According to r2SCAN meta-GGA, the (001) surface plane of SrAg₂Sn₂ (space group I4/mmm, tetragonal) (Sr termination above Sn and, on the other side, Sn termination above 2 Ag) has a mean surface energy of 0.83 J/m² and a mean tensile surface stress averaged over directions of -0.4 N/m. According to r2SCAN+U, the (Mo_Ta + Ta_Mo) defect complex in TaMo₂O₈ (space group Cm, monoclinic) (charge: 0) has an energy to exchange two nearby atoms of 0.06 eV. According to r2SCAN with HSE06 band edges, BaAl₄O₇ (space group Pmn2₁, orthorhombic) (remark: only lower bounds) has a p type limit above valence band of 1.32 eV and a n type limit below conduction band of -0.03 eV. According to HSE06 hybrid DFT, the (11-20) surface plane of ordered Mg₀.₅Hg₀.₅Se (space group P3m1, trigonal) (MgHgSe₂ termination above MgHgSe₂, from the bulk band edges) has an ionization potential of 5.96 eV. According to r2SCAN meta-GGA, a dilute Ti impurity in C16 CuAl₂ (remark: it replaces Al) has a heat of solution at saturation of 1.33 eV and a change of volume of 0.9 Å³ per solute atom. At the r2SCAN meta-GGA level, the (20-1) surface plane of Na₂CN₂ (space group C2/m, monoclinic) (N termination above Na, from the bulk band edges) shows an ionization potential of 4.55 eV. At the r2SCAN meta-GGA level, the (103) surface plane of Hg-1212 (Ba₂CaCu₂HgO₆) (O termination above O and Ba) shows an outer atoms move out from slab middle (O) of -0.60 Å. According to r2SCAN with HSE06 band edges, Oᵢ in Sr₂RhSbO₆ (space group P2₁/c, monoclinic) (at the chemical potential limit most favorable to the defect) (remark: further charges may be stable) has a formation energy with Fermi level in mid gap of 3.33 eV.